First-principles data

With DFT (r2SCAN), we obtain for Ba9Ge4O (space group I4/m) a shear modulus of 15.4 GPa, an E-modulus of 38.8 GPa, a Poisson's coefficient ν of 0.26, a ρ of 5.03 g cm⁻³, a bulk modulus of 26.3 GPa and an A^U of 0.15.